Relaxed structures from a DFT study of interstitial Si in Mg3CdTe4 (P-43m)

They can include metastable forms and reference structures, such as a clean host or a free molecule. Learned potentials proposed many of the starting structures, and made any amorphous part.

A periodic cell (Cd6Mg18SiTe24), relaxed in r2SCAN+rVV10:
49
Lattice="6.4584 -6.4584 6.4584 6.4584 -6.4584 -6.4584 6.4584 12.9167 0" pbc="T T T"
Te 8.098 1.561 -4.803
Te 11.202 4.822 -4.819
Te 7.779 -4.735 -4.723
Mg 9.565 -6.339 -3.331
Mg 9.786 -0.038 -3.282
Mg 6.483 3.104 -3.161
Mg 12.889 3.28 -3.223
Mg 9.605 6.444 -3.236
Mg 6.251 -3.079 -3.121
Te 11.222 -11.16 -1.678
Te 8.037 -7.999 -1.653
Te 11.312 -4.881 -1.691
Te 8.197 -1.652 -1.672
Te 4.564 1.589 -1.747
Te 14.527 -1.685 -1.635
Te 11.331 1.596 -1.648
Te 8.106 4.742 -1.597
Te 11.129 8.129 -1.628
Cd 6.449 -6.311 -0.057
Mg 9.454 9.663 -0.056
Cd 12.883 -6.484 0.014
Mg 16.112 -3.275 0.008
Mg 9.807 -3.238 -0.042
Cd 12.952 -0.04 0.017
Cd 19.204 0.08 0.007
Mg 9.914 3.336 -0.027
Mg 16.05 3.284 -0.021
Mg 3.11 3.092 0.121
Cd 6.561 6.381 0.114
Cd 7.354 0.206 0.184
Si 5.052 0.932 0.818
Te 4.585 -1.64 1.541
Te 11.146 -8.022 1.631
Te 8.036 -4.659 1.56
Te 14.504 1.662 1.644
Te 4.849 4.727 1.601
Te 11.37 4.982 1.644
Te 11.369 -1.712 1.684
Te 8.079 8.079 1.736
Te 8.751 1.857 1.97
Mg 9.414 -6.473 3.133
Mg 6.522 3.091 3.123
Mg 6.398 -3.089 3.171
Mg 12.813 3.213 3.228
Mg 9.684 6.446 3.294
Mg 9.91 -0.139 3.453
Te 14.369 4.876 4.835
Te 8.069 -1.66 4.87
Te 11.41 1.593 5

A periodic cell (Cd6Mg18SiTe24, charge -2), relaxed in r2SCAN+rVV10 with forces of up to 0.11 eV/Å left:
49
Lattice="6.4584 -6.4584 6.4584 6.4584 -6.4584 -6.4584 6.4584 12.9167 0" pbc="T T T"
Te 11.19 4.6 -4.923
Te 8.632 -3.872 -4.551
Si 6.615 -5.68 -4.488
Mg 8.909 -6.462 -3.325
Mg 12.676 -3.277 -3.261
Mg 9.61 -0.118 -3.254
Mg 9.913 6.413 -3.241
Mg 6.323 -3.237 -3.121
Mg 12.882 3.327 -3.13
Te 4.787 1.677 -1.757
Te 11.083 -4.937 -1.691
Te 14.468 -1.755 -1.726
Te 11.248 1.54 -1.662
Te 8.146 4.824 -1.712
Te 7.953 -1.538 -1.483
Te 14.674 4.545 -1.432
Te 11.207 8.092 -1.381
Mg 3.333 3.532 -0.308
Cd 12.797 -6.451 -0.082
Mg 16.067 -3.36 -0.092
Cd 13.018 0.001 -0.054
Mg 9.671 3.178 -0.07
Cd 13.014 6.306 -0.109
Cd 6.596 6.581 -0.132
Mg 9.653 -3.23 -0.045
Cd 6.294 0.093 0.07
Mg 9.621 9.742 0.113
Mg 11.022 -10.778 0.766
Te 4.939 5.004 1.489
Te 11.271 -8.102 1.599
Te 14.496 -4.919 1.586
Te 8.013 -4.786 1.583
Te 11.299 -1.622 1.561
Te 14.758 1.524 1.556
Te 8.004 1.724 1.614
Te 11.277 4.735 1.566
Te 4.554 -1.403 1.692
Te 8.024 8.142 1.684
Mg 6.277 -3.144 3.047
Mg 12.996 3.103 3.023
Mg 9.656 -6.437 3.09
Mg 12.951 -3.211 3.15
Mg 9.648 0.031 3.077
Mg 9.593 6.336 3.105
Te 11.238 8.004 4.524
Te 7.971 -1.548 4.614
Te 14.664 4.649 4.588
Te 11.293 1.612 4.678
Cd 6.669 -6.527 6.086

A periodic cell (Cd12Mg36SiTe48, charge +2), relaxed in r2SCAN+rVV10:
97
Lattice="6.4584 12.9167 6.4584 6.4584 6.4584 -12.9167 -6.4584 12.9167 -6.4584" pbc="T T T"
Te 1.588 20.973 -17.636
Si 1.458 20.917 -14.68
Te 1.595 17.882 -14.592
Mg 3.237 16.185 -12.937
Mg 3.329 22.68 -12.874
Cd -0.148 19.183 -12.646
Te 4.686 11.411 -11.44
Te 1.63 20.996 -11.37
Te 1.594 14.615 -11.337
Te 4.825 17.754 -11.319
Te 4.868 24.249 -11.272
Te -1.782 17.598 -11.162
Mg 6.29 9.919 -9.893
Mg 3.172 12.991 -9.72
Mg 6.457 16.16 -9.717
Mg 3.248 19.353 -9.698
Mg 6.463 22.583 -9.706
Mg 3.227 25.849 -9.687
Mg 6.426 29.062 -9.741
Mg -0.006 16.091 -9.612
Te 4.987 8.057 -8.14
Te 1.689 11.245 -8.147
Te 8.063 11.2 -8.136
Te 4.826 14.552 -8.134
Te 1.633 17.744 -8.11
Te 8.082 17.751 -8.127
Te 4.814 21.007 -8.12
Te 1.646 24.188 -8.12
Te 8.065 24.215 -8.136
Te 4.832 27.493 -8.109
Te -1.672 14.505 -8.049
Mg 3.272 9.694 -6.474
Cd 0.087 12.906 -6.514
Cd 6.433 12.941 -6.471
Mg 9.656 16.131 -6.517
Mg 3.245 16.15 -6.479
Cd 12.856 19.32 -6.51
Cd 0.018 19.389 -6.463
Cd 6.452 19.368 -6.481
Mg 3.226 22.594 -6.47
Mg 9.619 22.583 -6.531
Cd 6.44 25.825 -6.476
Mg -3.213 16.163 -6.437
Te -1.53 11.176 -4.957
Te 1.693 8.052 -4.887
Te 4.852 11.264 -4.856
Te 8.102 14.531 -4.863
Te 11.256 17.71 -4.866
Te 1.659 14.539 -4.845
Te -1.616 17.735 -4.839
Te 4.831 17.734 -4.849
Te 1.637 21.011 -4.824
Te 8.105 20.997 -4.835
Te 4.823 24.193 -4.839
Mg -3.017 12.779 -3.374
Mg 0.073 9.644 -3.274
Mg 3.26 12.901 -3.261
Mg 0.031 16.147 -3.273
Mg 6.467 16.139 -3.267
Mg 3.223 19.349 -3.259
Mg 9.686 19.334 -3.291
Mg -3.214 19.367 -3.281
Mg 6.454 22.59 -3.259
Mg 3.221 25.813 -3.25
Mg 3.175 6.46 -3.159
Mg 6.457 9.693 -3.229
Mg -0.014 22.595 -3.247
Te 4.833 8.086 -1.652
Te -1.667 8.15 -1.703
Te 1.647 11.274 -1.673
Te -1.673 14.535 -1.672
Te 4.842 14.541 -1.675
Te 8.108 17.745 -1.665
Te -1.656 20.989 -1.663
Te 4.83 20.981 -1.681
Te 1.593 4.79 -1.597
Te 1.629 17.723 -1.649
Te 1.628 24.194 -1.641
Cd -0.006 6.554 -0.07
Mg 3.22 22.549 -0.069
Mg 3.238 9.689 -0.014
Cd 0.042 12.893 -0.016
Cd 6.442 12.891 -0.032
Mg 3.246 16.126 -0.04
Mg 9.611 16.079 -0.039
Cd 0.029 19.405 -0.039
Cd 6.447 19.358 -0.031
Te 1.634 8.093 1.622
Te 4.822 11.271 1.618
Te 8.062 14.513 1.631
Te 1.639 14.554 1.602
Te 4.822 17.731 1.606
Te 1.641 21.03 1.632
Mg 3.229 12.907 3.198
Mg 6.443 16.137 3.202
Mg 3.228 19.361 3.194
Te 4.817 14.552 4.812

A periodic cell (Cd12Mg36SiTe48, charge +4), relaxed in r2SCAN+rVV10:
97
Lattice="6.4584 12.9167 6.4584 6.4584 6.4584 -12.9167 -6.4584 12.9167 -6.4584" pbc="T T T"
Te 1.478 21.121 -17.623
Mg 3.218 19.372 -16.032
Te 4.754 14.585 -14.585
Te 1.6 17.692 -14.566
Te 4.761 27.417 -14.553
Cd -0.045 12.948 -12.898
Mg 3.24 16.173 -12.872
Cd 6.468 19.402 -12.891
Mg 3.246 22.519 -12.917
Cd 6.442 25.82 -12.924
Cd 0.23 19.129 -12.643
Te 1.624 14.557 -11.269
Te -1.692 17.704 -11.266
Te 4.795 17.802 -11.27
Te 8.082 21.048 -11.274
Te 4.768 24.19 -11.326
Te 8.062 27.438 -11.279
Te 4.986 11.203 -11.159
Te 8.083 14.598 -11.233
Te 1.607 21.063 -11.24
Mg 3.116 9.716 -9.672
Si 6.52 9.71 -9.674
Mg 6.46 16.255 -9.692
Mg 6.444 22.642 -9.712
Mg 3.202 25.779 -9.682
Mg 6.428 28.978 -9.683
Mg 3.2 13.11 -9.555
Mg -0.015 16.156 -9.636
Mg 3.22 19.419 -9.645
Te 4.989 8.22 -8.19
Te 7.932 11.197 -8.182
Te 1.575 11.323 -8.06
Te -1.74 14.589 -8.076
Te 4.852 14.663 -8.063
Te 1.604 17.783 -8.082
Te 8.126 17.78 -8.073
Te 4.79 21.099 -8.079
Te 1.609 24.205 -8.062
Te 8.071 24.235 -8.058
Te 4.786 27.436 -8.104
Cd 6.238 19.229 -6.631
Mg 9.639 22.525 -6.611
Mg 9.666 16.109 -6.473
Cd 12.81 19.343 -6.501
Cd 6.352 13.006 -6.389
Mg 3.197 16.227 -6.435
Mg -3.244 16.263 -6.437
Cd -0.005 19.429 -6.436
Mg 3.166 22.63 -6.406
Mg 3.195 9.819 -6.276
Cd -0.215 13.138 -6.255
Te 1.622 8.094 -4.843
Te -1.725 11.301 -4.804
Te 8.106 14.525 -4.827
Te 1.676 14.558 -4.812
Te -1.606 17.732 -4.813
Te 11.3 17.679 -4.843
Te 4.815 17.752 -4.762
Te 1.597 21.038 -4.775
Te 8.042 21.025 -4.815
Te 4.771 24.254 -4.814
Te 4.852 11.32 -4.748
Mg 9.66 19.23 -3.333
Mg -3.21 19.369 -3.314
Mg 3.23 6.483 -3.227
Mg -0.016 9.724 -3.24
Mg 3.215 12.929 -3.151
Mg 6.486 16.134 -3.224
Mg 0.039 16.157 -3.217
Mg 3.171 19.385 -3.212
Mg -0.061 22.606 -3.187
Mg 6.247 22.62 -3.208
Mg 3.147 25.846 -3.227
Mg 6.426 9.685 -3.128
Te 1.607 4.817 -1.664
Te -1.62 14.561 -1.653
Te 4.769 8.093 -1.598
Te 1.598 11.284 -1.617
Te 4.832 14.58 -1.635
Te 1.626 17.739 -1.619
Te 8.104 17.778 -1.62
Te 4.763 21.001 -1.596
Te 1.599 24.222 -1.591
Cd 0.232 6.758 -0.256
Mg 3.228 9.741 0.023
Cd 6.428 12.927 0.003
Mg 3.224 16.146 -0.01
Mg 9.667 16.111 -0.03
Cd 6.419 19.379 -0.001
Mg 3.163 22.592 0.018
Te 8.075 14.565 1.618
Te 4.808 17.749 1.618
Te 4.819 11.301 1.655
Mg 3.211 12.941 3.187
Mg 6.444 16.161 3.161
Mg 3.206 19.344 3.202
Te 4.838 14.565 4.779

A periodic cell (Cd12Mg36SiTe48), relaxed in r2SCAN+rVV10 with forces of up to 0.10 eV/Å left:
97
Lattice="6.4584 12.9167 6.4584 6.4584 6.4584 -12.9167 -6.4584 12.9167 -6.4584" pbc="T T T"
Te 1.612 20.997 -17.447
Mg 3.239 25.833 -16.093
Mg 0.117 16.067 -15.988
Mg 3.267 19.267 -16.029
Te 4.808 21.016 -14.551
Te 4.816 14.529 -14.523
Te 4.855 27.498 -14.505
Te 1.678 17.707 -14.402
Mg -3.165 16.116 -12.938
Cd 6.401 19.335 -12.947
Cd 6.465 25.824 -12.883
Mg 3.271 16.074 -12.803
Cd 0.014 19.383 -12.834
Mg 3.282 22.601 -12.84
Mg 3.647 9.282 -12.699
Si 5.642 7.238 -11.797
Te 7.997 21.013 -11.369
Te -1.624 17.702 -11.255
Te 4.898 11.295 -11.22
Te 1.634 14.487 -11.224
Te 4.87 17.701 -11.223
Te 1.677 21.002 -11.227
Te 4.893 24.18 -11.208
Te 8.114 27.439 -11.235
Mg -0.02 16.083 -9.664
Mg 3.257 19.337 -9.656
Mg 0.015 22.598 -9.665
Mg 3.273 25.823 -9.661
Mg 3.259 12.879 -9.649
Mg 6.522 16.121 -9.626
Mg 6.567 22.616 -9.59
Mg 9.679 25.732 -9.605
Mg 3.188 6.491 -9.519
Mg 6.443 9.761 -9.503
Te 1.647 11.245 -8.065
Te -1.701 14.509 -8.068
Te 4.856 14.535 -8.061
Te 1.638 17.673 -8.108
Te 8.162 17.753 -8.055
Te 4.862 20.98 -8.096
Te 1.654 24.192 -8.089
Te 4.82 8.117 -7.957
Te 8.148 11.332 -7.964
Te 4.898 27.385 -8.037
Te 8.316 23.994 -7.93
Cd -0.01 6.542 -6.495
Cd -0.008 12.89 -6.478
Cd -0.064 19.255 -6.511
Mg 3.238 22.555 -6.483
Cd 6.633 25.713 -6.523
Mg 3.234 9.72 -6.356
Cd 6.517 12.991 -6.372
Mg -3.343 16.052 -6.413
Mg 3.229 16.108 -6.445
Mg 9.79 16.238 -6.386
Cd 6.457 19.351 -6.431
Te 1.633 20.877 -4.939
Te 4.9 24.151 -4.923
Te 1.633 8.082 -4.784
Te -1.651 11.26 -4.83
Te 4.865 11.326 -4.775
Te 1.606 14.529 -4.823
Te 8.184 14.623 -4.765
Te -1.717 17.683 -4.827
Te 4.833 17.692 -4.815
Te 8.092 20.943 -4.769
Te 11.316 17.716 -4.489
Mg -0.021 22.448 -3.389
Mg 3.347 25.804 -3.373
Mg 6.479 22.604 -3.255
Mg 3.22 6.408 -3.221
Mg -0.031 9.661 -3.223
Mg 3.208 12.915 -3.214
Mg -0.022 16.137 -3.242
Mg 6.474 16.146 -3.186
Mg 3.225 19.337 -3.25
Te 1.842 23.934 -1.964
Te 4.82 8.053 -1.664
Te 1.606 17.741 -1.652
Te 4.809 21.022 -1.695
Te 1.612 4.779 -1.624
Te 1.611 11.261 -1.649
Te 4.807 14.549 -1.631
Te 8.068 17.716 -1.545
Cd 0.019 6.465 0.006
Mg 3.218 9.649 -0.05
Cd 6.458 12.916 -0.021
Mg 3.203 16.149 -0.012
Mg 3.239 22.543 0.022
Te 4.795 17.831 1.529
Te 4.827 11.225 1.571
Te 8.141 14.525 1.588
Te 1.671 8.082 1.653
Mg 3.119 12.855 3.037
Mg 6.521 16.278 3.005
Te 4.665 14.739 4.26
Cd 6.507 12.83 5.431

A periodic cell (Cd12Mg36SiTe48, charge -2), relaxed in r2SCAN+rVV10:
97
Lattice="6.4584 12.9167 6.4584 6.4584 6.4584 -12.9167 -6.4584 12.9167 -6.4584" pbc="T T T"
Mg 0.079 16.217 -16.06
Te 1.801 17.851 -14.721
Te 4.672 14.577 -14.473
Te 4.74 27.497 -14.475
Mg 3.233 22.544 -13.089
Cd 0.079 19.163 -12.986
Cd -0.007 12.95 -12.896
Cd 6.36 12.961 -12.935
Mg -3.18 16.1 -12.865
Mg 2.986 16.207 -12.894
Cd 6.415 25.847 -12.895
Te 4.776 17.776 -11.38
Te 1.633 21.003 -11.411
Te 4.769 24.138 -11.353
Te 4.82 11.229 -11.305
Te 7.986 14.589 -11.272
Te 8.058 27.433 -11.253
Te -1.529 17.651 -11.23
Te 1.502 14.566 -11.139
Mg 3.22 12.884 -9.754
Mg 3.237 19.436 -9.777
Mg -0.001 22.545 -9.789
Mg 6.476 22.617 -9.754
Mg 3.254 6.446 -9.678
Mg 6.458 9.636 -9.687
Mg 6.355 16.208 -9.719
Mg 3.228 25.818 -9.736
Mg 9.58 13.026 -9.627
Mg -0.158 15.946 -9.218
Te -2.732 14.79 -8.791
Te 1.78 11.052 -8.24
Te 4.853 21.017 -8.164
Te 1.616 24.144 -8.187
Te 4.872 8.022 -8.07
Te 8.027 11.307 -8.099
Te 4.753 14.568 -8.127
Te 8.075 17.737 -8.138
Te 1.686 17.837 -8.146
Te 8.071 24.186 -8.094
Te 4.825 27.452 -8.135
Cd 0.026 12.617 -6.777
Si -0.889 14.938 -6.85
Cd -6.431 12.951 -6.475
Cd 6.393 12.957 -6.474
Mg 3.113 16.135 -6.469
Cd 0.019 19.371 -6.481
Cd 6.436 19.36 -6.505
Mg 3.21 22.552 -6.545
Mg 9.711 22.566 -6.519
Cd 0.033 6.419 -6.434
Mg 3.265 9.566 -6.441
Mg 9.653 16.217 -6.407
Mg -3.205 16.268 -6.415
Te -1.589 11.065 -4.886
Te 4.816 17.721 -4.879
Te 8.126 20.942 -4.892
Te 4.83 24.09 -4.907
Te 1.636 8.044 -4.786
Te 4.798 11.274 -4.843
Te -4.825 14.572 -4.848
Te 8.063 14.562 -4.826
Te 11.316 17.75 -4.81
Te 1.641 21.024 -4.836
Mg -2.106 13.789 -4.689
Te 1.667 14.566 -4.742
Te -1.67 17.969 -4.715
Mg 2.871 25.5 -3.548
Mg 3.289 6.384 -3.266
Mg 0.053 16.274 -3.254
Mg 3.248 19.362 -3.271
Mg 6.455 22.493 -3.302
Mg 0.167 3.163 -3.229
Mg -0.055 9.59 -3.168
Mg 3.185 12.89 -3.245
Mg 6.449 16.174 -3.23
Mg -0.096 22.513 -3.246
Te -1.664 14.551 -1.898
Te 4.827 8.092 -1.672
Te 1.609 11.238 -1.652
Te 4.739 14.59 -1.712
Te 4.85 20.941 -1.653
Te 1.584 4.95 -1.602
Te 8.129 17.709 -1.622
Te 1.663 17.814 -1.594
Te 1.516 24.048 -1.626
Cd 6.274 12.799 -0.214
Cd -0.095 12.955 -0.18
Mg 3.171 9.616 -0.026
Mg 3.243 16.176 0.018
Mg 3.199 22.506 -0.023
Te 7.899 14.436 1.351
Te 1.591 14.526 1.546
Te 4.768 11.219 1.588
Te 4.875 17.7 1.687
Mg 3.201 12.913 3.159
Mg 3.234 19.35 3.23
Te 4.843 14.523 4.736

A periodic cell (Cd12Mg36SiTe48, charge -1, atomic moments summing to 0.4 μB), relaxed in r2SCAN+rVV10:
97
Lattice="6.4584 12.9167 6.4584 6.4584 6.4584 -12.9167 -6.4584 12.9167 -6.4584" pbc="T T T"
Mg 3.196 12.908 -16.102
Mg 3.242 25.833 -16.131
Mg -0.084 16.182 -15.997
Te 4.784 14.566 -14.513
Te 1.696 17.817 -14.533
Te 4.838 27.463 -14.531
Si -0.819 15.085 -13.589
Mg 3.244 22.522 -12.986
Cd 6.419 12.934 -12.884
Mg 3.174 16.139 -12.853
Mg -3.053 16.286 -12.89
Cd -0.002 19.346 -12.869
Te 4.887 24.065 -11.378
Te 4.832 11.251 -11.263
Te 8.097 14.555 -11.259
Te 4.841 17.75 -11.281
Te 1.659 21.014 -11.271
Te 1.724 14.517 -11.159
Te 8.036 27.496 -11.183
Te -1.642 17.921 -11.082
Mg 2.943 25.487 -10.046
Mg 3.244 6.435 -9.665
Mg 6.46 9.626 -9.705
Mg -3.177 12.914 -9.719
Mg 0.033 16.152 -9.71
Mg 6.478 16.167 -9.676
Mg 3.243 19.37 -9.675
Mg -0.03 22.541 -9.672
Mg 6.49 22.545 -9.679
Mg -0.003 9.646 -9.645
Mg 3.242 12.867 -9.646
Te 3.89 27.759 -8.985
Te 4.832 8.074 -8.064
Te 1.638 11.241 -8.057
Te 8.103 11.224 -8.138
Te -1.61 14.563 -8.097
Te 4.782 14.587 -8.143
Te 1.655 17.747 -8.068
Te 8.143 17.721 -8.067
Te 4.854 20.973 -8.072
Te 1.603 24.095 -8.066
Te 8.141 24.094 -8.092
Cd 6.295 12.786 -6.634
Cd 0.016 12.92 -6.465
Mg -3.203 16.157 -6.459
Cd 6.462 25.736 -6.525
Cd -0.036 6.497 -6.417
Mg 3.201 9.625 -6.423
Mg 9.703 16.103 -6.384
Mg 3.266 16.166 -6.434
Cd 6.5 19.345 -6.431
Cd 0.03 19.385 -6.439
Mg 9.722 22.549 -6.442
Mg 3.266 22.561 -6.431
Te 7.884 14.442 -5.059
Te 11.326 17.798 -4.853
Te 1.587 8.113 -4.754
Te 4.8 11.226 -4.814
Te -1.625 11.277 -4.833
Te -4.797 14.549 -4.85
Te 1.673 14.546 -4.824
Te -1.615 17.748 -4.813
Te 4.889 17.711 -4.773
Te 1.664 20.985 -4.782
Te 8.108 20.994 -4.792
Te 4.854 24.13 -4.798
Mg 0.055 3.229 -3.261
Mg -3.196 12.932 -3.253
Mg -0.035 9.713 -3.175
Mg 3.265 12.916 -3.218
Mg 6.594 16.1 -3.205
Mg 0.056 16.171 -3.241
Mg 3.279 19.349 -3.206
Mg 0.031 22.596 -3.204
Mg 3.17 6.554 -3.088
Te -1.571 14.542 -1.691
Te 1.606 4.826 -1.582
Te 1.654 11.291 -1.62
Te 4.874 14.552 -1.634
Te 1.665 17.742 -1.607
Te 8.08 17.814 -1.554
Te 4.78 21.031 -1.583
Te 1.673 24.204 -1.644
Te 4.81 8.138 -1.529
Cd 0.014 12.926 0.007
Cd 6.547 12.959 0.006
Mg 3.272 16.139 0.011
Cd 0.033 19.401 0.034
Cd 0.021 25.849 -0.042
Mg 3.236 9.751 0.076
Mg 3.174 22.597 0.058
Te 1.68 14.527 1.629
Te 8.2 14.604 1.601
Te 4.895 11.313 1.657
Te 4.815 17.747 1.672
Mg 3.263 12.903 3.249
Te 4.862 14.569 4.789

A periodic cell (Cd12Mg36SiTe48, charge +1, atomic moments summing to 0.5 μB), relaxed in r2SCAN+rVV10:
97
Lattice="6.4584 12.9167 6.4584 6.4584 6.4584 -12.9167 -6.4584 12.9167 -6.4584" pbc="T T T"
Te 1.631 20.904 -17.607
Mg 3.257 12.876 -16.1
Mg 0.144 16.078 -16.012
Mg 3.3 19.241 -16.027
Te 1.693 17.695 -14.415
Cd 0.095 12.865 -12.921
Mg -3.164 16.106 -12.904
Mg 3.284 22.591 -12.862
Mg 3.355 9.577 -12.842
Mg 3.304 16.067 -12.816
Cd 0.046 19.355 -12.813
Si 5.464 7.459 -11.497
Te 4.922 11.251 -11.26
Te 1.672 14.486 -11.222
Te -1.599 17.684 -11.244
Te 4.886 17.706 -11.235
Te 1.693 21.001 -11.233
Te 4.882 24.192 -11.247
Mg -3.116 12.897 -9.773
Mg 0.054 9.655 -9.704
Mg 3.289 12.858 -9.656
Mg 6.515 16.102 -9.652
Mg 3.264 19.331 -9.662
Mg 0.034 22.589 -9.666
Mg 3.276 25.818 -9.671
Mg 0.024 16.087 -9.648
Mg 6.51 22.595 -9.648
Mg 3.2 6.441 -9.54
Mg 6.484 9.725 -9.535
Te 1.673 11.23 -8.081
Te -1.642 14.501 -8.056
Te 4.869 14.517 -8.073
Te 1.658 17.69 -8.086
Te 8.15 17.739 -8.083
Te 4.862 20.98 -8.094
Te 1.677 24.185 -8.09
Te 4.885 27.426 -8.07
Te 4.859 8.064 -7.985
Te 8.162 11.302 -8.015
Te 8.193 24.118 -8.035
Cd 0.024 6.493 -6.478
Cd 0.045 12.879 -6.459
Mg -3.253 16.102 -6.453
Mg 3.25 16.102 -6.454
Cd -0.009 19.299 -6.474
Cd 6.459 19.33 -6.463
Mg 3.255 22.562 -6.471
Mg -3.162 9.619 -6.407
Mg 3.251 9.692 -6.388
Cd 6.516 12.945 -6.402
Mg 9.747 16.185 -6.449
Te 1.659 20.929 -4.872
Te 4.895 24.143 -4.868
Te 1.663 8.061 -4.798
Te -1.602 11.254 -4.815
Te 4.877 11.286 -4.797
Te 1.651 14.522 -4.817
Te 8.184 14.589 -4.797
Te -1.663 17.689 -4.815
Te 4.85 17.695 -4.824
Te 8.136 20.923 -4.808
Te 11.404 17.75 -4.674
Mg 0.077 3.331 -3.399
Mg 0.004 22.504 -3.325
Mg 3.267 6.419 -3.219
Mg 0.023 9.649 -3.216
Mg 3.241 12.89 -3.222
Mg 0.015 16.119 -3.236
Mg 6.478 16.119 -3.219
Mg 3.254 19.336 -3.245
Mg -3.187 19.371 -3.194
Te 1.79 24.035 -1.794
Te 1.639 17.731 -1.653
Te 4.842 21.003 -1.672
Te 1.646 4.781 -1.634
Te -1.603 8.063 -1.609
Te 4.852 8.057 -1.642
Te 1.646 11.253 -1.636
Te -1.634 14.545 -1.638
Te 4.834 14.531 -1.64
Te 8.094 17.679 -1.572
Te -1.588 21.025 -1.601
Cd 0.069 6.46 0.003
Mg 3.253 9.65 -0.027
Cd -0.016 12.872 -0.025
Cd 6.484 12.904 -0.029
Mg 3.237 16.137 -0.03
Cd 0.038 19.355 0.018
Te 4.858 11.246 1.596
Te 8.14 14.51 1.619
Te 1.589 14.561 1.564
Te 4.812 17.791 1.566
Te 1.692 8.075 1.652
Te 1.674 20.983 1.666
Mg 3.139 12.847 3.061
Te 4.706 14.684 4.449
Cd 6.489 12.901 5.674

A periodic cell (Cd12Mg36SiTe48, charge +3, atomic moments summing to 0.6 μB), relaxed in r2SCAN+rVV10:
97
Lattice="6.4584 12.9167 6.4584 6.4584 6.4584 -12.9167 -6.4584 12.9167 -6.4584" pbc="T T T"
Te 1.598 21.069 -17.686
Mg 3.251 19.35 -16.096
Te 4.766 14.555 -14.587
Te 1.619 17.696 -14.595
Te 4.788 27.432 -14.567
Mg 3.231 16.155 -12.905
Mg 3.255 22.524 -12.932
Cd 0.182 19.172 -12.733
Te 4.885 11.291 -11.273
Te 1.602 14.569 -11.3
Te 8.094 14.581 -11.253
Te -1.678 17.713 -11.281
Te 4.805 17.763 -11.288
Te 1.626 21.03 -11.265
Te 8.084 21.016 -11.287
Te 4.784 24.178 -11.326
Te 8.057 27.421 -11.312
Mg 3.224 9.693 -9.69
Si 6.565 9.694 -9.689
Mg 3.223 13.083 -9.658
Mg -0.007 16.159 -9.665
Mg 6.458 16.21 -9.695
Mg 3.233 19.384 -9.667
Mg 6.438 22.606 -9.728
Mg 3.217 25.791 -9.697
Mg 6.437 28.987 -9.711
Mg -0.007 22.597 -9.633
Te 8.047 11.23 -8.157
Te 4.889 8.106 -8.096
Te 1.629 11.291 -8.09
Te -1.681 14.55 -8.112
Te 4.854 14.607 -8.079
Te 1.626 17.755 -8.092
Te 8.128 17.755 -8.093
Te 4.808 21.054 -8.087
Te 1.628 24.196 -8.083
Te 8.045 24.22 -8.105
Te 4.795 27.446 -8.114
Cd 6.314 19.25 -6.592
Mg 9.665 22.594 -6.612
Mg 9.683 16.111 -6.474
Mg -3.202 16.206 -6.472
Mg 3.224 16.188 -6.453
Cd 0.013 19.409 -6.459
Cd 12.851 19.379 -6.465
Cd 6.415 25.843 -6.459
Mg 3.214 29.024 -6.48
Cd 6.417 12.947 -6.438
Mg 3.183 22.604 -6.437
Mg 3.221 9.715 -6.302
Cd -0.144 13.05 -6.327
Te 1.603 8.069 -4.819
Te -1.682 11.257 -4.841
Te 4.859 11.293 -4.793
Te 1.681 14.532 -4.834
Te 8.104 14.524 -4.839
Te -1.596 17.723 -4.84
Te 4.825 17.74 -4.785
Te 11.291 17.704 -4.838
Te 1.614 21.023 -4.795
Te 8.088 21.011 -4.822
Te 4.786 24.218 -4.831
Mg -3.193 19.366 -3.311
Mg 3.232 6.467 -3.226
Mg -0.016 9.696 -3.233
Mg 3.231 12.9 -3.19
Mg 0.03 16.124 -3.247
Mg 6.47 16.109 -3.233
Mg 9.676 19.225 -3.246
Mg 3.187 19.369 -3.226
Mg -0.034 22.608 -3.208
Mg 6.3 22.599 -3.226
Mg 3.172 25.821 -3.234
Te 1.625 4.797 -1.662
Te -1.612 14.534 -1.662
Te 4.798 8.088 -1.625
Te 1.618 11.262 -1.638
Te 4.825 14.547 -1.641
Te 1.632 17.713 -1.648
Te 8.069 17.729 -1.615
Te 4.78 20.991 -1.617
Te 1.596 24.223 -1.603
Cd 0.184 6.673 -0.203
Mg 3.24 9.714 0.002
Cd 0.016 12.912 0.003
Cd 6.448 12.914 -0.005
Mg 3.219 16.125 -0.02
Cd -0.023 19.328 -0.043
Cd 6.417 19.364 0.002
Mg 3.163 22.578 -0.01
Te 4.826 11.286 1.636
Te 8.085 14.546 1.622
Te 4.798 17.727 1.617
Mg 3.227 12.925 3.187
Mg 6.446 16.145 3.171
Mg 3.198 19.343 3.187
Te 4.833 14.555 4.788
